Within r2SCAN+D4, Mg5ZnO6 (P31m) (remark: doubtful: it includes the strain energy of another functional's geometry) is found to have a ΔH_mix relative to ZnO (P63mc) and MgO (P63mc) of -2.297 meV/atom.
Mg2ZnO3 (Cmc21) was studied in BEEF-vdW, where its ΔH_mix relative to ZnO (P63mc) and MgO (P63mc) equals -5.686 meV/atom.